Within GFN1-xTB (tight binding), ordered GaP₀.₅As₀.₅ [R3̄m, #166] is found to have a Voigt–Reuss–Hill shear modulus of 28.46 GPa, a VRH Young's modulus of 72.50 GPa, a single-crystal elastic constant C11 of 80.53 GPa, a single-crystal elastic constant C12 of 30.53 GPa, a single-crystal elastic constant C13 of 33.08 GPa and a single-crystal elastic constant C33 of 141.9 GPa.
Within MACE-MPA-0 (machine-learned potential), CoVNaP₂ [I4̄m2, #119] is found to have a Voigt–Reuss–Hill shear modulus of 44.06 GPa, a VRH Young's modulus of 105.6 GPa, a single-crystal elastic constant C11 of 129.4 GPa, a single-crystal elastic constant C12 of 46.65 GPa, a single-crystal elastic constant C13 of 28.68 GPa and a single-crystal elastic constant C33 of 79.26 GPa.
CrTa₂Si₂C₅ [P3m1, #156] was studied in PET-OMat-S (machine-learned potential), where its Voigt–Reuss–Hill shear modulus equals 68.65 GPa, its VRH Young's modulus equals 183.5 GPa, its single-crystal elastic constant C11 equals 313.3 GPa, its single-crystal elastic constant C12 equals 110.3 GPa, its single-crystal elastic constant C13 equals 119.4 GPa and its single-crystal elastic constant C33 equals 362.1 GPa.
Within MACE-MPA-0 (machine-learned potential), CsGeSbBr₆ [P312, #149] is found to have a Voigt–Reuss–Hill shear modulus of 4.15 GPa, a VRH Young's modulus of 11.05 GPa, a single-crystal elastic constant C11 of 17.35 GPa, a single-crystal elastic constant C12 of 9.22 GPa, a single-crystal elastic constant C13 of 7.11 GPa and a single-crystal elastic constant C33 of 16.27 GPa.
Within MACE-MPA-0 (machine-learned potential), Ni5Al [Pmmn] is found to have a Voigt–Reuss–Hill shear modulus of 74.29 GPa, a VRH Young's modulus of 195.9 GPa, a Poisson's ratio (Hill) of 0.319, a longitudinal wave speed cL in a polycrystal of 5.930 km/s, a S-wave velocity of the polycrystalline material of 3.059 km/s and a ΘD (elastic) of 456.2 K.
Within PBEsol, SrPbF6 [R-3] is found to have a Voigt–Reuss–Hill shear modulus of 18.54 GPa, a VRH Young's modulus of 48.96 GPa, a single-crystal elastic constant C11 of 73.96 GPa, a single-crystal elastic constant C12 of 34.16 GPa and a single-crystal elastic constant C13 of 19.61 GPa.
Within PET-MAD-S 1.6 (machine-learned potential), Au₃Mg₄Ge [R3̄m, #166] is found to have a Voigt–Reuss–Hill shear modulus of 16.97 GPa, a VRH Young's modulus of 47.25 GPa, a single-crystal elastic constant C11 of 116.0 GPa, a single-crystal elastic constant C12 of 59.04 GPa, a single-crystal elastic constant C13 of 45.37 GPa and a single-crystal elastic constant C33 of 124.5 GPa.
Within SevenNet-l3i5 (machine-learned potential), Nb3IrPdIn3 [P-6] is found to have a Voigt–Reuss–Hill shear modulus of 29.63 GPa, a VRH Young's modulus of 83.15 GPa, a single-crystal elastic constant C11 of 183.5 GPa, a single-crystal elastic constant C12 of 124.9 GPa, a single-crystal elastic constant C13 of 129.1 GPa and a single-crystal elastic constant C33 of 156.2 GPa.
Within SevenNet-l3i5 (machine-learned potential), InZnSr₆ [Cmmm, #65] is found to have a Voigt–Reuss–Hill shear modulus of 10.72 GPa, a VRH Young's modulus of 27.17 GPa, a Poisson's ratio (Hill) of 0.268, a longitudinal wave speed cL in a polycrystal of 3.207 km/s, a S-wave velocity of the polycrystalline material of 1.806 km/s and a ΘD (elastic) of 168.7 K.
Within MACE-MPA-0+D3(BJ) (machine-learned potential), In₄HgAs₄S [R3m, #160] is found to have a Voigt–Reuss–Hill shear modulus of 18.25 GPa, a VRH Young's modulus of 49.31 GPa, a single-crystal elastic constant C11 of 86.02 GPa, a single-crystal elastic constant C12 of 42.11 GPa, a single-crystal elastic constant C13 of 36.92 GPa and a single-crystal elastic constant C33 of 93.94 GPa.
Within EAM (force field), MoWCo3 [Cc] is found to have a Voigt–Reuss–Hill shear modulus of 96.76 GPa, a VRH Young's modulus of 258.2 GPa, a Poisson's ratio (Hill) of 0.334, a longitudinal wave speed cL in a polycrystal of 5.732 km/s, a S-wave velocity of the polycrystalline material of 2.860 km/s and a ΘD (elastic) of 408.2 K.
BaBi2O6 [P-31m] was studied in MACE-MPA-0 (machine-learned potential), where its Voigt–Reuss–Hill shear modulus equals 24.66 GPa, its VRH Young's modulus equals 65.24 GPa, its single-crystal elastic constant C11 equals 130.9 GPa, its single-crystal elastic constant C12 equals 73.59 GPa, its single-crystal elastic constant C13 equals 32.22 GPa and its single-crystal elastic constant C33 equals 67.26 GPa.